We ran DFT-LDA on B3NP2 in Cmcm, #63 and found that its mean atomic volume is 12.8 Å³/atom.

When AsNiSb in P21/c, #14 is calculated with r2SCAN meta-GGA, the mean atomic volume is 18.6 Å³/atom.

When BrScTe in C2/m, #12 is calculated with DFT-LDA (remark: without LO-TO splitting), the ω_max(Γ) is 297 cm-1.

We ran rVV10 on Hf3S3Se2Te in R3, #146 (remark: without LO-TO splitting) and found that its ω_max(Γ) is 282 cm-1.

We ran PET-OMAD-S (machine-learned potential) on GaLaSe2 in P21, #4 and found that its lowest optical-branch frequency at the BZ center (negative for an imaginary mode) is 24.82 cm-1.

We ran DFT (PBEsol) on Be4CdTe5 in I-4m2, #119 (+1.6% uniaxial deformation along [001], cell otherwise fixed) and found that its E_strain is 1.745 meV/atom and its uniaxial stress σ (positive in tension) is 1.437 GPa.

When A15 GeNb3 (uniaxially strained by +1.5% along [110]) is calculated with r2SCAN meta-GGA, the density of states N(E) averaged over approximately EF ± 0.2 eV is 1.276 states/eV per atom, the E_strain is 0.581 meV/atom and the uniaxial stress σ (positive in tension) is 1.999 GPa.

We ran SevenNet-l3i5 (machine-learned potential) on NaO2Sm in I41/amd, #141 and found that its mean atomic volume is 15.1 Å³/atom.

We ran SCAN on CsCl-type MnPd (-1.2% biaxial strain parallel to (001)) (remark: not the ground state) and found that its density of states N(E) averaged over approximately EF ± 0.2 eV is 0.455 states/eV per atom, its spin polarisation of the electronic states near the Fermi level is -38.73 % and its maximum local spin moment is 4.164 μB. In experiments on unstrained MnPd (CuAuI type, P4/mmm), the ordered moment is 4.4 μB (for Mn, 298 K, neutron diffraction).

When PtSbSn in Pmn21, #31 is calculated with DFT-LDA, the calculated energy band gap is 0.00 eV.

When Mg4CuAg2 in R-3m is calculated with SevenNet-0 (machine-learned potential), the formation energy is -0.12 eV/atom.

When CrFeTi2 in Fm-3m, #225 is calculated with r2SCAN meta-GGA (remark: doubtful), the magnetic moment is 0.47 μB/atom.